* H-terminated Si(001)-(2×1), reaction GaCl3(g) + H* → GaCl2* + HCl(g) (exchange with a surface group; the two bonds swap partners) at a surface Ge atom next to Si, 2.36 nm² slab cell: HSE06-D3(BJ)//r²SCAN+rVV10 (remark: not checked against measurements) ΔE‡ (from the adsorbed state) 1.09 eV, apparent activation energy (TS relative to the separated reactants) 0.26 eV, activation energy of the reverse reaction starting from the adsorbed products 0.82 eV, overall energy barrier including desorption (largest rise from any state to a later one) 1.09 eV
* low-density amorphous InGaZnO4 (5.53 g/cm³), O atom (neighbours Ga at 1.82 Å (which has 4 O), Zn at 1.94 Å (4 O), Zn at 1.96 Å (4 O); 2.59 Å from the defect) at interstitial H (charge 0; as H on metal; nearest metals Zn at 1.7 Å, Zn at 1.8 Å, Ga at 2.6 Å, Ga at 3.3 Å and Zn at 3.3 Å): r²SCAN (remark: a learned potential made the glass; this form is never the stable one in HSE06) ¹⁷O isotropic hfcc -25.1 MHz, ¹⁷O hyperfine tensor eigenvalue closest to zero -14.3 MHz, ¹⁷O hyperfine principal value (intermediate in magnitude) -14.6 MHz, ¹⁷O hyperfine principal value (largest in magnitude) -46.2 MHz
* the gas-phase dissociation PbMe2 → PbMe + CH3: CCSD(T)//ωB97X-D3(BJ) (remark: not checked against measurements) ΔE_diss(0 K) 1.88 eV
* Bi-doped tetragonal (P42/nmc) ZrO2 with Bi on 18.8% of cation sites and compensating vacancies on 4.69% of O sites, cell and ions relaxed to zero stress, single Zr26Bi6O61 SQS cell: DFT-LDA (remark: not checked against measurements) short lattice constant of the pseudocubic cell 5.107 angstrom, intermediate pseudocubic lattice constant 5.133 angstrom, longest pseudocubic lattice constant 5.144 angstrom
* gas-phase reaction Al(CH2CHCH2)(C2H5)2 → Al(CH2CHCH2)(C2H5) + C2H5: a collision-limit estimate on CCSD(T)//PBE0-D3(BJ) with Lindemann falloff (remark: not checked against measurements) log10 of the upper limit to the rate constant in s⁻¹ at 300 °C in 100 Pa of N2 -8.4
* non-crystalline In-Zn oxide of metal composition In:Zn = 5:1, O atom (bonded to 2 In and 2 Zn; 2.98 Å from the defect) at an O vacancy holding one H (charge +1; as H on metal; the missing O was bonded to 4 In; nearest metals In at 2.0 Å, In at 2.2 Å, In at 2.8 Å, In at 3.0 Å and In at 3.6 Å): LAK on r²SCAN geometries (remark: such values missed their lab check; a learned potential made the glass) ¹⁷O quadrupolar coupling constant C_Q 1.96 MHz
* β-Ga2O3 film (C2/m phase, (100) orientation, free-standing, 6 cation layers), indexed with a = 12.2 Å, b = 3.0 Å, c = 5.8 Å, (2×1) slab, each surface with 2 adsorbed H2O per 35 Å²: r²SCAN+rVV10 (remark: not checked against measurements; sensitive to the arrangement of H) average bond length of H2O bonded to 1 cation on the surface with the higher vacuum level 2.11 angstrom, avg. Bader charge of 1-fold cation-coordinated H2O on the slab face with higher E_vac 0.04 e
* aqueous-phase rupture of the Si–O linkage in Si(OH)3-OSiH3, a cluster mimicking SiO2, by OH⁻ in the presence of N(CH3)4⁺, explicit solvation by 3 extra waters, 1 molar etchant in preassociated form, associative channel: PBE0-D3(BJ)/SMD//B3LYP-D4 (remark: this method missed its lab check; the change with temperature is unreliable) log10 of the pseudo-first-order Eyring rate constant per bond in s⁻¹ at 80 °C and 1 mol/L preassociated etchant 3.9